Simulation summary

r2SCAN+rVV10 run on clean Si(001)-2×1, reaction AsH3(g) → AsH2* + H* (dissociative adsorption) at facing atoms of two dimer rows (bare Si and bare Si), 2.36 nm² cell (remark: a state with two lone dangling bonds may have a lower, spin-polarized form) finished: zero-point correction to the reaction energy (from the separated reactants to the product) = 0.07 eV